Within PBEsol, the band of the bend of OH bonded to Si (mixed with the Si-O stretch of OH bonded to Si; motion of the slab's own bonds; the lower in wavenumber of 2 such; 3 modes per cell) at the reacting site after the step O-HfCl3* + glycol → O-HfCl2(OCH2CH2OH)* + HCl (earlier: HfCl4 binds at O-H and loses Cl as HCl) on α-cristobalite SiO2(101) with 4.9 single silanols per nm² (1.6 nm² cell) (remark: such values missed their lab check in r2SCAN+rVV10; another conformer than in r2SCAN+rVV10; the product may have lower forms) is found to have a harmonic band position averaged over modes with intensities as weights of 867 cm⁻¹.